Task: estimate the r²SCAN result for Rb2UNpN4 (space group P2/m).
Answer: D(EF) with spin-orbit interaction 0.30 per eV per atom

Q: What does r²SCAN give for BeZnGe2As4 (space group I-42m, tetragonal)?
A: The modulus of elasticity in shear is 50.8 GPa, the E is 124 GPa, the Poisson ratio (ν) is 0.22, the D_calc is 5.12 g/cm^3, the K is 73.8 GPa and the Ranganathan–Ostoja-Starzewski anisotropy index is 0.38.

Q: What does r²SCAN+rVV10 give for K2PuZrTe4 (space group P2/m)?
A: The occupied Zr 4d band center relative to the Fermi level is -2.83 eV, the per-atom electron population of the occupied Te(5s) states is 1.7, the occupied Te 5s band center relative to the Fermi level is -11.39 eV, the per-atom electron population of the occupied Te(5p) states is 4.7 and the occupied Te 5p band center relative to the Fermi level is -3.00 eV.

Task: estimate the r²SCAN result for BaY(BO3)2 (space group R-3, rhombohedral).
Answer: spectral width of the indefinite-permittivity range 0.03 eV and average imaginary part of the interband relative permittivity (800–2500 nm) 2.1

Q: What does r²SCAN give for intermetallic MnRuIr3 (space group C2/m, monoclinic)?
A: The abs(m_spin) on Mn (SOC) is 3.49 μB and the abs(m_spin) on Ru (SOC) is 0.43 μB.

Task: estimate the r²SCAN result for Bi2MgSnO6 (bismuth magnesium tin oxide) (space group P21/c, monoclinic).
Answer: single-crystal elastic constant C11 239 GPa, single-crystal elastic constant C12 98.2 GPa, single-crystal elastic constant C13 106 GPa, single-crystal elastic constant C22 220 GPa, single-crystal elastic constant C23 110 GPa and single-crystal elastic constant C33 226 GPa

Task: estimate the r²SCAN result for Y5ScSe6 (yttrium scandium selenide) (space group C2/m, monoclinic).
Answer: ωp 5.50 eV, root-mean-square Fermi velocity 7.18 ×10⁵ m/s, ρ0λ product 12.3 ×10⁻¹⁶ Ω m², lowest Drude plasma frequency 5.37 eV, highest plasma frequency ωp in any direction 5.69 eV and resistivity–mean free path product along the best axis 11.7 ×10⁻¹⁶ Ω m²

Task: estimate the r²SCAN result for intermetallic Fe3Pt4Ag (space group P4/mmm, tetragonal).
Answer: average volume of iron atoms by Bader partitioning 9.9 Å3, average volume of platinum atoms by Bader partitioning 17.8 Å3 and average volume of silver atoms by Bader partitioning 14.8 Å3